L12 CrPt₃, Ga atom occupying a Pt lattice site, 1 in 24 / PBEsol+DMFT / largest screened d-shell local moment in the paramagnetic phase: 3.597 μ_B / largest instantaneous d-shell magnetic moment: 3.824 μ_B
In₄Te₂SeS (space group R3m), P atom occupying a Te lattice site (site 2 of 2), 1 in 8 / r2SCAN+D4 / energy of substitution: 1.33 eV
PtCu₆ (space group R3̄) / r²SCAN / lattice constant a: 6.808 Å / unit-cell parameter c: 6.324 Å
Y₄N₂Te₃ (space group C2/m), (010) surface, 8.1 Å film / PET-MAD-S 1.6 (machine-learned potential) / γ_surf: 0.85 J/m²
NaAgCdSe₂ (space group P3m1) / PET-MAD-S 1.6 (machine-learned potential) / formation energy from the elements: -0.75 eV per atom
Zr₂RuGe₂ (space group P4/mbm) / v2-sregTM / N(E) within ~0.2 eV of EF: 0.342 states/eV per atom
Ti3Ir2NiInAl2 (space group Amm2), neutral Ti vacancy (site 1 of 2), 27-atom cell, from the pure elements / r²SCAN / formation enthalpy: 3.43 eV
Mn₂Pt₁₀AsP (space group I4/mmm) / SevenNet-l3i5 (machine-learned potential) / bulk modulus: 178 GPa
MnBeTe₂ (space group Cm) / LDA (remark: not the ground state; doubtful: it includes the strain energy of another functional's geometry) / ΔE_mix vs. F4̄3m BeTe and F4̄3m MnTe: 8.160 meV atom⁻¹
Au₁₆Al₇Ge (space group Fmmm), close pair / r²SCAN (remark: doubtful: the cells may differ in a second way, such as a distortion that only some of them made, so their differences needn't come from the stated change) / shortest Ge···Ge pair distance d_min: 3.243 Å
MnCo₅ (space group P4/mmm) / SevenNet-0 (machine-learned potential) / elastic constant C44: 103.2 GPa / Poisson's ratio (Hill): 0.251 / aggregate compressional wave velocity VP: 4.997 km s⁻¹ / shear sound speed (polycrystalline): 2.882 km s⁻¹ / θD from elastic constants: 434.8 K
Ti₂Ga (space group Cmcm), (001) surface, 4.5 Å film / r²SCAN / work function Φ: 4.46 eV